DFT results

Si-I, Tl_{Si} defect, charge 0, spin 1/2, about C3v symmetry, nucleus: Si with 4 Si at 2.35 to 2.36 Å, 7.89 Å from the atom with the most spin, mean of 3 alike by hybrid DFT (HSE06) (remark: probably depends on the cell's size) -> net spin on the atom (in its Voronoi cell) 0.011 electrons, net p spin on the atom (in its PAW sphere) 0.005 electrons, net d spin on the atom (in its PAW sphere) 0.001 electrons